Calculated properties

formula, symmetry, case, method, remark, result
gallium(III) arsenide, F-43m, "Al on Ga's site at the Ga core of the 90° Shockley partial, Burgers vector 1/6⟨112⟩, line along ⟨110⟩, glide plane (111), core structure: glide set, with the double-period reconstruction, one defect per 16.0 Å of line", HSE06 on r2SCAN geometries, the same calculation in r2SCAN missed its lab check in Si, "defect–dislocation interaction energy, attraction counted as positive, Fermi energy 0.45 eV above the valence band edge 0.03 eV; defect–dislocation interaction energy, attraction counted as positive, Fermi energy 1.19 eV above the valence band edge 0.02 eV"
silicon carbide, P63mc, "P on C's site at the C core of the Frank partial of vacancy type, 4H polytype, b = 1/4[0001], ξ along ⟨11-20⟩, faulted (0001) plane, lowest-energy core among those searched, 12.3 Å line length per defect", r2SCAN, this method missed its lab check in Si, "dislocation binding energy of the defect with charge +1, positive if attractive 2.39 eV"